1. Cr (elemental chromium) (Fm-3m, #225): ADP (force field) energy relative to bcc 86.17 meV per atom
2. face-centered cubic vanadium metal: EAM (force field) energy relative to bcc 157.6 meV per atom